Crystal	System	Method	Remark	Result
amorphous oxide with a metal composition of In:Ga:Zn = 5:1:6	O atom (bonded to 3 In and 1 Ga; 3.90 Å from the defect) at an O vacancy holding one H (charge +1; as H on metal; the missing O was bonded to 2 In and 2 Zn; nearest metals Zn at 2.2 Å, In at 2.2 Å, Zn at 2.6 Å, Zn at 2.6 Å and In at 2.7 Å)	r²SCAN	not checked against measurements; a learned potential made the glass; without the cell's charged background, about 0.2 eV higher per unit of positive charge; with the core hole its sign may differ	O 1s XPS binding energy shift (initial-state approximation) referenced to the mean of all O sites in the defect-free film 0.07 eV; initial-state oxygen 1s core-electron binding energy minus that of the same atom without the defect -0.02 eV
rupture of the Si–F bond of the post-halogen-etch silicon model cluster Si(SiH<sub>3</sub>)<sub>3</sub>–F by NH<sub>3</sub>(aq)	microsolvated by 3 extra waters, 1 mol/L etchant, associative route	DLPNO-CCSD(T)/CBS//B3LYP-D4 plus ωB97M-V/SMD solvation	this method missed its lab check	ΔG(separated reactants → reactant complex) at 25 °C 33.2 kJ mol⁻¹; Gibbs energy of activation Δ‡G for TS1 measured from the isolated reactants (formation of the Si-N bond, 25 °C) 49.6 kJ mol⁻¹; ΔG(separated reactants → intermediate adduct) at 25 °C 32.9 kJ mol⁻¹; Gibbs free energy change ΔG on going from the separated reactants to the second TS (Si–F scission) at 25 °C 88.7 kJ mol⁻¹; Gibbs energy ΔG of the post-reactive complex relative to the reactants at infinite separation (25 °C) 64.2 kJ mol⁻¹
diffusion of F through the fcc Al lattice	-	r²SCAN	this method missed its lab check	substitutional fluorine energy relative to the most stable fluorine state there 0.00 eV; excess energy of the F_Al–V_Al defect complex over the most favorable F state there 0.10 eV; ΔE(F_i) relative to the most stable F state there 0.30 eV
H<sub>2</sub> adsorbed on the clean Ti(0001) surface	associative (non-dissociative) adsorption at 0.84 nm⁻²	r²SCAN+rVV10	the slab's magnetism is unchecked; the slab's magnetism is probably much exaggerated; at best metastable, as a reacted form is lower in r2SCAN+rVV10	shortest H_ads–Ti_surf bond distance 1.93 angstrom; largest adsorption-induced change in H-H bond length 0.111 angstrom